Calculated properties

Task: estimate the r2SCAN meta-GGA result for BaNiSi2 in R-3m.
Answer: λ_dip (reflectance) 530 nm and reflectance at the local minimum of the reflection spectrum 34 %

Q: What does r2SCAN+rVV10 give for K2PrI5 in Pnma?
A: The number of electrons in occupied 3p states per K atom is 6.0, the occupied K 3p band centre relative to the VBM is -12.72 eV, the number of electrons in occupied 5d states per Pr atom is 1.8, the number of electrons in occupied 5p states per I atom is 5.5 and the occupied I 5p band centre relative to the VBM is -1.23 eV.

Task: estimate the r2SCAN+SOC result for PtSnO4 in Cmmm.
Answer: valence-band spin splitting 0.00 meV, valence-band spin-splitting strength αv 0.00 eV Å, conduction-band spin splitting Δc 0.00 meV and spin-splitting coefficient αCB 0.00 eV Å

Q: What does r2SCAN meta-GGA give for AuZn2 in I4/mmm?
A: The reflectivity at 450 nm is 64 %, the reflectivity at 550 nm is 63 %, the reflectivity at 633 nm is 83 % and the reflectivity at 650 nm is 84 %.

Task: estimate the r2SCAN meta-GGA result for MgTi2Fe8Ga in R3m.
Answer: density of states at the Fermi level 0.58 per eV per atom

Q: What does HSE06 hybrid DFT give for Cs2P2Se6 in Immm?
A: The theoretical band gap Eg is 1.81 eV.

Q: What does r2SCAN+rVV10 give for SrAgCrTe3 in P2_1/m?
A: The electron effective mass along the c axis is 0.53 m_e and the effective electron mass in the b direction is 0.67 m_e.

Task: estimate the r2SCAN meta-GGA result for SrIrSbO6 in P-31c.
Answer: average volume per atom 14.3 Å³/atom